First-principles data

Cu$_{3}$ZnPd$_{2}$ [P$\bar{3}$m1, No. 164] by PET-MAD-S 1.6 (machine-learned potential) (remark: doubtful: the cell and its end members may not have kept one structure) -> ΔH$_{mix}$ relative to CuZn (Pm$\bar{3}$m) and CuPd (Pm$\bar{3}$m) -48.57 meV per atom